formula  space group  theory  result
NbPt6Sn  #123  DFT (r2SCAN)  nearest neighbours (Nb–Pt) 2.77 Å; nearest neighbours (Pt–Pt) 2.77 Å; nearest neighbours (Pt–Sn) 2.82 Å
La2Cu4Zn3Ga  P-4m2  DFT (r2SCAN)  nearest neighbours (Cu–Zn) 2.44 Å; nearest neighbours (Cu–Ga) 2.49 Å; nearest neighbours (La–Cu) 3.19 Å
Pd5Sb2Se2  #12  DFT (r2SCAN)  nearest neighbours (Pd–Se) 2.54 Å; nearest neighbours (Pd–Sb) 2.70 Å
IrSb2O6  #136  DFT (r2SCAN)  nearest neighbours (Ir–O) 2.05 Å; nearest neighbours (Sb–O) 2.06 Å